compound & case & functional & remark & result \\
\hline
interstitial H near the interface of HfO2 on In-terminated InP(001) & 0.1 Å into the amorphous HfO2 from interface 2, the lower cation-terminated (001) face of InP against HfO2, bonded to 1 O at charge +1, bonded to 1 O at charge -1 & HSE06 & one site in one model; one charge is only metastable; includes a wider rearrangement of the stack; the H stays a proton, with its electrons on the stack's own atoms; this method missed its lab check & (+1/-1) charge transition level above the VBM of InP 1.47 eV; thermodynamic transition level (+1/-1), energy below the conduction band edge of InP -0.15 eV; trap energy E$_T$ − E$_V$ for the +1/-1 transition, with respect to the a-HfO$_2$ valence band 3.01 eV; E$_C$ − E$_t$ (+1/-1, a-HfO$_2$) 2.54 eV \\
near-interface indium dangling bond (backed by two phosphorus atoms and one oxygen atom) in a stack of Al$_2$O$_3$ on indium-terminated InP(001) & 0.4 Å below interface 1 on the InP side, top Al$_2$O$_3$/cation-terminated InP(001) interface & r2SCAN & one site in one model; one charge is only metastable; the same calculation in HSE06 failed its lab check on Si and SiC & (0/-1) charge transition level above the VBM of InP 1.17 eV \\